Calculated properties

## ordered GeTe0.75S0.25 (space group R3m), temperature: 300, bands: hse06, doping: 19
Boltzmann transport with scattering in proportion to the density of states (r2SCAN's bands fitted to HSE06's, with spin-orbit coupling) results
Seebeck coefficient with 10¹⁹ electrons per cm³ at 300 K, with scattering in proportion to the density of states: -193 μV/K
Seebeck coefficient with 10¹⁹ holes per cm³ at 300 K, with scattering in proportion to the density of states: 37 μV/K

## Lu3Au3Sb4 (space group I-43d), temperature: 300, bands: hse06, doping: 19
Boltzmann transport with scattering in proportion to the density of states (r2SCAN's bands fitted to HSE06's, with spin-orbit coupling) results
Seebeck coefficient with 10¹⁹ electrons per cm³ at 300 K, with scattering in proportion to the density of states: -201 μV/K
Seebeck coefficient with 10¹⁹ holes per cm³ at 300 K, with scattering in proportion to the density of states: 337 μV/K

## PtGeTe (space group Pca21), temperature: 300, bands: hse06, doping: 19
Boltzmann transport with scattering in proportion to the density of states (r2SCAN's bands fitted to HSE06's, with spin-orbit coupling) results
Seebeck coefficient with 10¹⁹ electrons per cm³ at 300 K, with scattering in proportion to the density of states: -136 μV/K
Seebeck coefficient with 10¹⁹ holes per cm³ at 300 K, with scattering in proportion to the density of states: 130 μV/K

## cubic GeTe, temperature: 300, bands: hse06, doping: 19
Boltzmann transport with scattering in proportion to the density of states (r2SCAN's bands fitted to HSE06's, with spin-orbit coupling) results
Seebeck coefficient with 10¹⁹ electrons per cm³ at 300 K, with scattering in proportion to the density of states: -67 μV/K
Seebeck coefficient with 10¹⁹ holes per cm³ at 300 K, with scattering in proportion to the density of states: 36 μV/K